Computed values

AlH2Cl adsorbed on Cu(111)
functional: rev-vdW-DF2
remark: this method missed its lab check on binding energies
harmonic free energy of adsorption at 10 Pa (200 °C): -0.38 eV
harmonic free energy of adsorption at 10 Pa (300 °C): -0.13 eV
harmonic free energy of adsorption at 10 Pa (400 °C): 0.12 eV

atomic O adsorbed on hydroxylated β-Ga2O3(010), with 5.8 terminal OH and 5.8 bridging OH per nm², coverage 0.73 per nm²
functional: r²SCAN+rVV10
remark: at best metastable, as a reacted form is lower in r2SCAN+rVV10; a bond of the surface opens
net Bader charge on the adsorbate: -0.78 e
vacuum level shift on adsorption: 0.15 eV
magnitude of the adsorbate's Hirshfeld spin moment: 0.00 μB

a-InGaZnO4 model prepared by cooling at 3 K/ps, O atom (of a hydroxyl; neighbours Zn at 1.93 Å (which has 4 O), Zn at 2.04 Å (4 O), In at 2.23 Å (6 O); H at 0.999 Å; 1.0 Å from the defect) at interstitial H (charge -1; as a hydroxyl; nearest metals Ga at 2.3 Å, Zn at 2.5 Å, Zn at 2.6 Å, In at 3.0 Å and Zn at 3.1 Å)
functional: HSE06 ΔSCF on r²SCAN geometries
remark: a learned potential made the glass; it may ionize in a larger cell; metals trap two of the electrons, and in HSE06 such forms are almost never as stable as charge +1; without the cell's charged background, about 0.2 eV higher per unit of positive charge
core-level O 1s binding-energy shift (relative to its element's mean in the defect-free film): 0.74 eV

clean (0001) surface of Ru, reaction F* + H* → HF (ligand's removal by adsorbed hydrogen; following HF → F* + H*), 1.01 nm² supercell
functional: transition-state theory on rev-vdW-DF2//r²SCAN+rVV10
remark: not checked against measurements
log10 of the rate constant of crossing the barrier in s⁻¹ (100 °C): -1.1
log10 of the rate constant of crossing the barrier in s⁻¹ (200 °C): 2.0
log10 of the rate constant of crossing the barrier in s⁻¹ (300 °C): 4.0
log10 of the rate constant of crossing the barrier in s⁻¹ (400 °C): 5.5

freestanding (011)-oriented HfO2 thin film 8 cation layers thick, cut from the ferroelectric orthorhombic Pca2_1 phase, polar c axis, 37 Å² surface cell with 3 H2O adsorbed per face and 1 H⁺ moved from the P+ face to the P− face
functional: r²SCAN+rVV10
remark: the same calculation in HSE06 missed its lab check; some molecules are loosely bound and turn easily; sensitive to the arrangement of H; the k-mesh can miss a band edge
ionisation energy (from the bulk band edge, polarization's positive face): 6.55 eV
ionisation energy (from the bulk band edge, polarization's negative face): 6.63 eV

a shorted capacitor of wurtzite Al0.75Sc0.25N (0001) between W(110) electrodes, 8 cation planes thick, ordered alloy with zigzag chains of the rarer cation, bcc W strained to fit the film, abrupt single-domain model
functional: r²SCAN+rVV10
remark: not checked against measurements; the electrode is strained by up to 6.7%
out-of-plane polarization in the film's middle as a share of the bulk's: 103 %

a-Al2O3 (7.2 OH/nm²), MoCl5 adsorbed on a full inhibitor layer of phenol (bound by phenol + OH* → C6H5O* + H2O; 3.6 per nm²), less one molecule per cell,, surface cell area 1.11 nm²
functional: transition-state theory on r²SCAN+rVV10
remark: not checked against measurements; one patch of a glass that a learned potential made; the slab has a lower form; with estimated vibrations
Arrhenius activation energy of molecular desorption (400 °C): 1.30 eV
log10 of the prefactor of molecular desorption in s⁻¹ (400 °C): 17.6
log10 of the rate constant of molecular desorption in s⁻¹ (250 °C): 5.0
log10 of the rate constant of molecular desorption in s⁻¹ (400 °C): 7.8
log10 of the rate constant of molecular desorption in s⁻¹ (550 °C): 9.6

non-crystalline SiOₓ of composition x = 1.75 (Si40O70 cell), one H2O molecule, lowest-energy interstitial site of one cell, centre 2.5 Å from the nearest pristine host atom, shortest contact with the host H···O 1.88 Å, static configuration
functional: r²SCAN+rVV10
remark: the glass is a bond-switching model
harmonic wavenumber of the guest with the glass held still (7th highest mode): 240 cm-1
harmonic wavenumber of the guest with the glass held still (8th highest mode): 170 cm-1
harmonic wavenumber of the guest with the glass held still (9th highest mode): 100 cm-1

Si-N bond-breaking reaction in wet etching of silicon nitride by aqueous F⁻ (cluster model Si(NH2)2F-NHSiH3), 1 further explicit water, etchant at 1 mol/L, associative path
functional: B3LYP-D4/C-PCM
remark: this method missed its lab check; with so few waters the separated reactants lie too high, so the etchant seems too reactive; ωB97M-V's Si-N barriers are far below those from measured etch rates
Gibbs energy rise at 25 °C (between the two points that set ωB97M-V's barrier): 84.5 kJ/mol

BN in F-43m, #216, vacancy–O complex (v_B–O_N), global-minimum configuration found for each charge state
functional: DD-r²SCAN
remark: not checked against measurements
lowest principal value of the elastic dipole (positive if it expands the crystal) (charge -1, Fermi level at the valence band top): -2.7 eV
middle principal value of the elastic dipole (positive if it expands the crystal) (charge -1, Fermi level at the valence band top): 5.3 eV
highest principal value of the elastic dipole (positive if it expands the crystal) (charge -1, Fermi level at the valence band top): 6.1 eV

SiF2I* dissociation to SiFI* and F* on C54-phase TiSi2(131) with mixed Si/Ti termination (indexed with a < b < c)
functional: harmonic transition-state theory on optB88-vdW//rev-vdW-DF2
remark: the same calculation in rev-vdW-DF2 missed its lab check on barriers
log10 of the forward rate constant in s⁻¹ (200 °C): 5.7
log10 of the forward rate constant in s⁻¹ (300 °C): 6.9
log10 of the forward rate constant in s⁻¹ (400 °C): 7.7
log10 of the backward rate constant in s⁻¹ (300 °C, per site at unit coverages): 2.2

the gas-phase reaction AsH2(tBu) + NH3 → AsH2(NH2) + isobutane
functional: transition-state theory on ωB97M(2)//PBE0-D3(BJ)
remark: not checked against measurements; the barrier from the reactants' complex may be much higher
log10 of the rate per molecule in s⁻¹ under 100 Pa of the co-reactant (200 °C): -27.8
log10 of the rate per molecule in s⁻¹ under 100 Pa of the co-reactant (300 °C): -22.5
log10 of the rate per molecule in s⁻¹ under 100 Pa of the co-reactant (400 °C): -18.7

alpha-Ge, vacancy (v_Ge), at the measured lattice, charge -2, spin 1, about C3v symmetry, nucleus: Ge with 3 Ge at 2.49 to 2.51 Å, with the most spin, mean of 3 alike
functional: DD-PBE0 on HSE06 geometries
remark: the ground state is unsure; probably depends on the cell's size; sensitive to the k-mesh; the isotropic part lacks core polarization
isotropic ⁷³Ge hyperfine coupling a: -75.2 MHz
axial ⁷³Ge hyperfine coupling b (A∥ = a + 2b): -3.67 MHz

gas-phase dissociative ionization e⁻ + HiPr-amd → (CH3)2CHNHC(CH3)NC(CH3)2⁺ + H + 2 e⁻, parent molecule: N,N'-diisopropylacetamidine
functional: r²SCAN-D4//ωB97X-D3(BJ)
thermochemical threshold energy at 0 K: 8.32 eV

gas-phase reaction ZnMe(NEtMe) → ZnMe(NHMe) + C2H4
functional: transition-state theory on PBE0-D3(BJ)
remark: not checked against measurements
log10 of the high-pressure rate constant in s⁻¹ (200 °C): -15.3
log10 of the high-pressure rate constant in s⁻¹ (300 °C): -10.2
log10 of the high-pressure rate constant in s⁻¹ (400 °C): -6.7

Ag substituting for Al at the Σ5 (310)[001] symmetric tilt grain boundary in CsCl-type NiAl, 1.29 solute atoms per nm²
functional: PBEsol + Landauer transport
remark: the same calculation in r2SCAN missed its lab check on pure metals' clean boundaries; may not be converged
specific resistance added to the clean boundary's: 0.007 fΩ m²
specific resistance: 0.563 fΩ m²
mean electron reflection probability: 36.2 %
Landauer conductance per area: 0.6424 ×10¹⁵ S/m²